Calculated properties

| formula | symmetry | system | functional | remark | result |
|---|---|---|---|---|---|
| alpha-WB | I4_1/amd | -2% isotropic strain within the (001) plane | LDA | doubtful | strain energy 16.77 meV/atom |
| Cu2In2SnSb | P-4m2 | +4.5% biaxial strain in the (001) plane | SevenNet-0 (machine-learned potential) | - | strain energy 19.45 meV/atom; average in-plane normal stress (+ tensile, − compressive) 2.853 GPa |
| orthorhombic cobalt ruthenium oxide (Co2RuO4) | Imma | -1% uniaxial strain parallel to [010] | CHGNet 0.3.0 (machine-learned potential) | - | strain energy 0.330 meV/atom; longitudinal stress in uniaxial tension (+) or compression (−) -0.911 GPa |
| trigonal intermetallic Co3Cu2 | P3m1 | -2% isotropic strain within the (0001) plane | PET-OMat-S (machine-learned potential) | - | strain energy 11.28 meV/atom; average in-plane normal stress (+ tensile, − compressive) -8.374 GPa |
| WMo2Si6 | C222 | -1.5% uniaxial strain along [010] | PET-OMAD-S (machine-learned potential) | - | strain energy 3.185 meV/atom; longitudinal stress in uniaxial tension (+) or compression (−) -5.357 GPa |
| tetragonal In5PAs4 | I-4 | +2% isotropic strain within the (001) plane | SevenNet-0 (machine-learned potential) | - | strain energy 4.136 meV/atom; average in-plane normal stress (+ tensile, − compressive) 1.105 GPa |
| Mg2Cd3Zn3O8 | P3m1 | +1.2% biaxial strain in the (11-20) plane | PBEsol | - | strain energy 1.783 meV/atom; average in-plane normal stress (+ tensile, − compressive) 1.920 GPa |
| hexagonal-diamond Ge | P6_3/mmc | strained +2.4% in shear between [11-20] and [0001] | GFN1-xTB (tight binding) | - | strain energy 1.177 meV/atom; tangential stress 0.645 GPa |
| PbSnSeTe | P4/mmm | +3% uniaxial strain along [100] | PBE | - | strain energy 4.271 meV/atom; longitudinal stress in uniaxial tension (+) or compression (−) 1.497 GPa |
| orthorhombic tin oxide (SnO) | Pmn2_1 | strained +3.6% in shear between [001] and [100] | PBE+D3 | doubtful: it relaxed to a cell whose proportions differ from the given one's by over 8% | strain energy 1.873 meV/atom; tangential stress 0.818 GPa |
| monoclinic Pb6S5Se | C2/m | -1.5% isotropic strain within the (001) plane | PET-OMat-S (machine-learned potential) | - | strain energy 2.971 meV/atom; average in-plane normal stress (+ tensile, − compressive) -1.179 GPa |
| TiTaSiGe | Pmmn | +2.4% biaxial strain in the (100) plane | MACE-MPA-0 (machine-learned potential) | - | strain energy 11.34 meV/atom; average in-plane normal stress (+ tensile, − compressive) 4.581 GPa |
| GeSSe | - | two-dimensional structure, strained -0.8% along both in-plane axes | PBEsol | - | strain energy 1.273 meV/atom |
| orthorhombic lead zirconium hafnium oxide (Pb2ZrHfO6) | Pmm2 | +1% isotropic strain within the (001) plane | r2SCAN | - | strain energy 2.127 meV/atom; average in-plane normal stress (+ tensile, − compressive) 2.569 GPa |
| rhombohedral Ti3VC2N2 | R3m | -3% isotropic strain within the (0001) plane | GFN1-xTB (tight binding) | - | strain energy 25.69 meV/atom; average in-plane normal stress (+ tensile, − compressive) -16.02 GPa |
| monoclinic magnesium cadmium zinc oxide (Mg3CdZn2O6) | Cm | +2.4% (001) biaxial strain, out-of-plane dimension fixed | PBEsol+D3 | - | strain energy 12.05 meV/atom; average in-plane normal stress (+ tensile, − compressive) 6.136 GPa |
| orthorhombic intermetallic PtAgCuAl | Pmmm | -1% uniaxial strain parallel to [010] | EAM (force field) | doubtful: it relaxed to a cell whose proportions differ from the given one's by over 8% | strain energy 0.435 meV/atom; longitudinal stress in uniaxial tension (+) or compression (−) -0.950 GPa |
| trigonal TiNb2CN2 | P3m1 | -2.4% uniaxial strain parallel to [11-20] | SevenNet-l3i5 (machine-learned potential) | - | strain energy 5.618 meV/atom; longitudinal stress in uniaxial tension (+) or compression (−) -7.094 GPa |
| monoclinic SnSi4Ge11 | Pm | -1% isotropic strain within the (010) plane | GFN1-xTB (tight binding) | - | strain energy 1.900 meV/atom; average in-plane normal stress (+ tensile, − compressive) -1.282 GPa |
| tetragonal sodium tantalum niobium oxide (Na2TaNbO6) | P4/mmm | -3% isotropic strain within the (001) plane | PET-OMat-S (machine-learned potential) | - | strain energy 36.35 meV/atom; average in-plane normal stress (+ tensile, − compressive) -16.35 GPa |
| β-InGaO3 | - | +3% isotropic strain within the (001) plane | PBEsol | - | strain energy 17.88 meV/atom; average in-plane normal stress (+ tensile, − compressive) 7.736 GPa |
| orthorhombic titanium tungsten molybdenum silicide (Ti2WMoSi4) | Pmm2 | +3% isotropic strain within the (001) plane | MACE-MPA-0 (machine-learned potential) | doubtful: it relaxed to a cell whose proportions differ from the given one's by over 8% | strain energy 19.86 meV/atom; average in-plane normal stress (+ tensile, − compressive) 7.005 GPa |
| tetragonal indium gallium scandium nitride (In2GaScN4) | I-4 | +0.8% isotropic strain within the (100) plane | CHGNet 0.3.0 (machine-learned potential) | - | strain energy 0.347 meV/atom; average in-plane normal stress (+ tensile, − compressive) 0.496 GPa |
| zinc-blende InAs | F-43m | +3% isotropic strain within the (110) plane | PBE | - | strain energy 14.66 meV/atom; average in-plane normal stress (+ tensile, − compressive) 2.767 GPa |